Simulation summary

We ran PBEsol on HSE06 geometries on substitutional nickel on the silicon site (Ni_Si) in zinc-blende SiGe (an ordered alloy, charge -1, spin 1/2, about Cs symmetry, nucleus: Ni with 4 Ge at 2.29 to 2.35 Å, part of the defect and with the most spin) (remark: transition-metal guests' couplings missed their lab check; not the lowest state that a search found; not HSE06's ground state; much of the isotropic part may be the PAW potential's error; the orbital term is left out, and may be large) and found that its ⁶¹Ni isotropic hyperfine coupling constant a_iso is 7.39 MHz.
We ran RPBE at r2SCAN's lattice on the aluminum–nitrogen complex (Al_Zn–N_Se) in sphalerite zinc(II) selenide (charge 0, C3v symmetry, local vibrational mode: the 2nd highest of 4, 2-fold degenerate) and found that its harmonic frequency calculated in the 64-atom host supercell with one k-point is 477 1/cm.
When the reaction W(C6H6)2(g) + 6 H2O2(g) → W(s) + C6H6(g) + 6 CO2(g) + 9 H2(g) is calculated with ωB97M-V with measured sublimation enthalpies (remark: this method missed its lab check), the heat of reaction at 298 K (ΔH) is -19.25 eV.
We ran HSE on substitutional molybdenum on the germanium site (Mo_Ge) in triclinic Ge4Se3S (P-1) (chemically ordered alloy, 2i lattice site, coordination shell of 1 S and 2 Se with mean radius 2.53 Å) (remark: less sure for a partly filled d or f shell) and found that its donor level (+/0) above E_v is 0.75 eV, its donor level (+/0) below E_c is 0.72 eV, its acceptor level (0/-) above E_v is 1.06 eV and its acceptor level (0/-) below E_c is 0.40 eV.
We ran HSE06 on r2SCAN geometries on an O atom (bonded to 2 Ga and 1 Zn at 1.88 to 1.93 Å) in a-Ga-Zn-O (cation ratio Ga:Zn = 2:1) (melt-quench model no. 7, without defects) (remark: such values missed their lab check; a learned potential made the glass) and found that its NQCC C_Q for ¹⁷O is 5.90 MHz.
When an O atom (bonded to 4 Zn; 3.28 Å from the defect) at interstitial H (charge -1; as a hydroxyl; nearest metals Zn at 2.0 Å, Zn at 2.3 Å, Zn at 2.5 Å, Zn at 2.5 Å and Zn at 2.8 Å) in a-In-Zn-O (cation ratio In:Zn = 1:5) is calculated with r²SCAN (remark: not checked against measurements; a learned potential made the glass; it may ionize in a larger cell; metals trap two of the electrons, and in HSE06 such forms are almost never as stable as charge +1; without the cell's charged background, about 0.2 eV higher per unit of positive charge; with the core hole its sign may differ), the initial-state contribution to the O 1s binding energy shift from the average over O atoms in the defect-free film is -0.14 eV and the initial-state chemical shift of the O 1s XPS binding energy from the same atom's defect-free value is -0.30 eV.
We ran r2SCAN+rVV10 on a C atom (in C12H14O3Y; bonded to H, O and 2 C) of the adsorbed product of the step O-Y(MeCp)2* + O3 → O-Y(MeCp)(MeCpO3)* (earlier: Y(MeCp)3 binds at O-H and loses MeCp as MeCpH) on SiO2(101) (α-cristobalite, single SiOH: 4.9 nm⁻²) (adsorbed at an areal density of 0.61/nm²) (remark: the product may have lower forms) and found that its d(C–H) is 1.09 angstrom, its d(C–O) is 1.47 angstrom, its shortest C–C bond is 1.50 angstrom, its longest C-C bond distance is 1.57 angstrom and its height h above the top non-H atom of the adsorbate-free slab is 1.6 angstrom.
When a Zn atom (neighbours O at 1.85, 1.90 and 1.95 Å; nearest metal Zn at 2.87 Å; 2.6 Å from the defect) at an O vacancy (charge +2; the missing O was bonded to 2 Ga and 2 Zn; nearest metals Zn at 2.1 Å, Ga at 2.2 Å, Ga at 2.5 Å, Zn at 2.6 Å and Zn at 3.1 Å) in amorphous Ga-Zn oxide (Ga:Zn = 1:2) is calculated with LAK on r2SCAN geometries (remark: such values missed their lab check; a learned potential made the glass; includes a lasting rearrangement of the glass), the ⁶⁷Zn NQCC (C_Q) is 51.3 MHz and the η_Q is 0.63.
When the reaction N2H4 → NHNH2* + H* (dissociative adsorption) on bare Pt(111) (1.07 nm² cell) is calculated with transition-state theory on rev-vdW-DF2//r2SCAN+rVV10 (remark: r2SCAN+rVV10 missed its lab check on barriers; its electronic state is in doubt), the log₁₀ of the first-order rate constant for reaction from the adsorbed state, in s⁻¹, at 100 °C is 2.5, the log₁₀ of the first-order rate constant for reaction from the adsorbed state, in s⁻¹, at 200 °C is 4.5, the log₁₀ of the first-order rate constant for reaction from the adsorbed state, in s⁻¹, at 300 °C is 5.7 and the log₁₀ of the first-order rate constant for reaction from the adsorbed state, in s⁻¹, at 400 °C is 6.6.
We ran HSE06 on r2SCAN geometries on a Ga atom (bonded to 5 O; 3.65 Å from the defect) at an O vacancy (charge 0; the missing O was bonded to 1 In and 2 Ga; nearest metals In at 1.4 Å, Ga at 1.5 Å, Ga at 2.5 Å, In at 3.4 Å and Ga at 3.6 Å) in a-In-Ga-O (cation ratio In:Ga = 1:5) (remark: such values missed their lab check; a learned potential made the glass; the sign means little, as η is near 1) and found that its C_Q(⁷¹Ga) is -21.9 MHz.
We ran GGA-PBEsol on diffusion of the interstitial H along the coincidence interface of tetragonal MoSi2(110) with Ru(0001) (7:19 interface supercell, azimuthal rotation 4.2°, misfit strain of 1.6% and 1.3% taken up by Ru) (remark: the same calculation in r2SCAN missed its lab check; an idealized interface) and found that its segregation energy relative to the same defect in bulk MoSi2 (negative = favourable) is -0.94 eV.
We ran G0W0@ωB97X-D3(BJ)//ωB97X-D3(BJ) on gaseous SnMe(NMe2)2 (name: bis(dimethylamido)(methyl)tin) (remark: not checked against measurements) and found that its E_B of occupied level 13 (numbered from the HOMO, degenerate levels grouped) is 14.8 eV, its E_B of occupied level 14 (numbered from the HOMO, degenerate levels grouped) is 15.1 eV, its E_B of occupied level 15 (numbered from the HOMO, degenerate levels grouped) is 15.6 eV, its E_B of occupied level 16 (numbered from the HOMO, degenerate levels grouped) is 16.4 eV, its E_B of occupied level 17 (numbered from the HOMO, degenerate levels grouped) is 19.8 eV and its E_B of occupied level 18 (numbered from the HOMO, degenerate levels grouped) is 20.0 eV.
We ran GGA-PBEsol on the band of the antisymmetric Hf-O stretch of O bonded to three Hf (the 3rd highest in wavenumber of 3 such; one mode per cell) at the reacting site before the step O-H* + (O)2HfCl2* → (O)3HfCl* + HCl (earlier: HfCl4 binds at O-H and loses Cl as HCl, then the grafted group loses Cl as HCl to another O-H; one surface proton had also moved) on hydroxylated monoclinic HfO2(001), with 7.6 bridging OH per nm² (1.1 nm² cell) and found that its average length of the stretching bonds is 1.999 angstrom.
When the breaking of the Si-Ge bond in a cluster model of SiGe, Si(GeH3)(OH)2-GeH3, on reaction with HF2⁻ in the aqueous phase (1 extra explicit H2O, 1 M etchant, associative mechanism) is calculated with PBE0-D3(BJ)/SMD//B3LYP-D4 (remark: this method missed its lab check; with so few waters the barrier may be far off; ωB97M-V's barriers for Ge and SiGe are far above those from measured etch rates), the Δ‡G at 25 °C (greatest increase from the reactants or any preceding local minimum) is 51.6 kJ mol⁻¹ and the log10 of the Eyring rate constant per bond (s⁻¹) at 25 °C and 1 M etchant is 3.8.
When an In atom (bonded to 5 O; 3.89 Å from the defect) at an O vacancy holding one H (charge +1; as H on metal; the missing O was bonded to 1 In and 2 Ga; nearest metals In at 1.6 Å, Ga at 1.9 Å, Ga at 3.2 Å, In at 3.2 Å and Ga at 3.3 Å) in a-In-Ga-O (cation ratio In:Ga = 2:1) is calculated with LAK on r2SCAN geometries (remark: such values missed their lab check, which had only other elements; a learned potential made the glass; includes a lasting rearrangement of the glass), the ¹¹⁵In quadrupolar coupling constant C_Q is 136 MHz.
We ran harmonic transition-state theory on rev-vdW-DF2 on the reaction Ni(tmeda)Cl2* + Si* → Ni(tmeda)Cl* + SiCl* on Ni/Si-terminated NiSi(010) (axes b < a < c) (tmeda: tetramethylethylenediamine) (remark: this method missed its lab check on barriers; a lower minimum lies just before the saddle; only an estimate, as no saddle converged; further bonds break past the saddle) and found that its log₁₀(k_1/s⁻¹), forward step, per site with θ = 1 for each adsorbed reactant, T = 200 °C is 11.5, its log₁₀(k_1/s⁻¹), forward step, per site with θ = 1 for each adsorbed reactant, T = 300 °C is 11.8 and its log₁₀(k_1/s⁻¹), forward step, per site with θ = 1 for each adsorbed reactant, T = 400 °C is 11.9.
When missing O atom near the interface of amorphous HfO2 with amorphous In2O3 (at a depth of 0.6 Å in amorphous In2O3 from interface 1) is calculated with HSE (remark: one site in one model; one charge is only metastable; the glass itself may hold the carrier; includes a wider rearrangement of the stack; a lower structure may be missing; this method missed its lab check), the trap energy E_T − E_V for the +2/0 transition, with respect to the a-In2O3 valence band is 2.83 eV.
When an In atom (neighbours O at 2.11, 2.14, 2.19, 2.21, 2.33 and 2.45 Å; nearest metal Ga at 3.04 Å; 4.19 Å from the defect) at an O vacancy holding one H (charge 0; as H on metal; the missing O was bonded to 2 Ga and 1 Zn; nearest metals Ga at 1.8 Å, Ga at 1.9 Å, Zn at 2.1 Å, Zn at 3.5 Å and In at 3.7 Å) in amorphous indium gallium zinc oxide with an atomic ratio of In:Ga:Zn = 1:4:1 is calculated with r²SCAN (remark: a learned potential made the glass; it may ionize in a larger cell; this form is never the stable one in HSE06), the s-projected atomic spin population (PAW sphere) is 0.002 electrons, the p spin population ρ_p inside the atom's PAW sphere is 0.000 electrons and the spin-up minus spin-down d occupation in the atom's PAW sphere is 0.000 electrons.
When the tin–nitrogen complex (Sn_Ga–N_i) in wurtzite gallium(III) nitride (charge 0, C1 but nearly Cs symmetry, local vibrational mode: the 4th highest of 4, in a phonon gap) is calculated with r²SCAN, the fractional contribution of the defect's nitrogen atom to the kinetic energy of the mode is 0.37, the fraction of the mode's kinetic energy on one N atom 1.57 Å from the defect N atom is 0.34, the fraction of the mode's kinetic energy on a Ga atom 1.83 Å from the defect's N atom is 0.07, the fraction of the mode's kinetic energy on a Ga atom 2.01 Å from the defect's N atom is 0.05 and the angle between the c axis and the displacement of the defect N atom is 35 degrees.
When substitutional gold on the aluminum site (Au_Al) in corundum (aluminum oxide) (charge -1, spin 1/2, about C1 symmetry, nucleus: Al with 6 O at 1.84 to 2.01 Å, 2.86 Å from the atom with the most spin) is calculated with PBEsol on HSE06 geometries (remark: the isotropic part lacks core polarization), the isotropic hyperfine parameter a for ²⁷Al is -5.90 MHz and the b(²⁷Al) = (A_∥ − A_iso)/2 is 0.48 MHz.
When the polar Pca2₁ phase of HfO2 with 3.12 cat.% La and 3.12 cat.% P (zero stress, one Hf30LaPO64 SQS supercell, best unconstrained minimum-energy path found for switching 32 f.u.) is calculated with LDA (remark: not checked against measurements), the polarization switching barrier is 19.6 meV per formula unit.
We ran HSE06 ΔSCF on r2SCAN geometries on an In atom (with a share of the trapped electrons; neighbours O at 2.07, 2.22, 2.26 and 2.28 Å; nearest metal In at 2.83 Å; 1.9 Å from the defect) at an O vacancy holding one H (charge -1; as H on metal; the missing O was bonded to 3 In and 1 Zn; nearest metals In at 1.9 Å, Zn at 2.2 Å, In at 2.3 Å, In at 2.5 Å and Ga at 3.2 Å) in amorphous In-Ga-Zn oxide (In:Ga:Zn = 4:1:1) (remark: not checked against measurements; a learned potential made the glass; it may ionize in a larger cell; metals trap two of the electrons, and in HSE06 such forms are almost never as stable as charge +1; without the cell's charged background, about 0.2 eV higher per unit of positive charge) and found that its In 3d BE shift vs. mean In BE of the defect-free film is -0.83 eV.
We ran HSE06-D3(BJ)//r2SCAN+rVV10 with a CCSD(T) cluster correction on the etch step (*Si)2SiF2 + Br(g) → (*Si)SiBrF2 + *Si• (Br• breaking the Si-Si back bond; once the site has reacted with 1 F2) on Si(100) 2×1 with both atoms of every dimer bearing one F (1.18 nm² supercell) (remark: not checked against measurements; the path was followed in a higher electronic state; without the halogen atom's spin-orbit coupling) and found that its ΔE from the separated reactants to the product is -1.31 eV.
We ran r2SCAN-D4/SMD//B3LYP-D4 with 12 explicit outer waters on the reaction [Sr(C4H5O6)(H2O)7]⁺ ⇌ [Sr(C4H4O6)(H2O)6] + H2O + H⁺ in aqueous solution (ligand, in any protonation state: L-tartrate) (remark: the same calculation in ωB97M-V/SMD missed its lab check; the method's mean absolute error on like measurements is 2.6 log units) and found that its acid dissociation constant (pKa) at 25 °C is 3.0.